Calculated properties

HfMn4As2(100) slab [P42/mnm, no. 136], 6.9-Å-thick slab; SevenNet-l3i5 (machine-learned potential); surface energy per unit area: 1.47 J m-2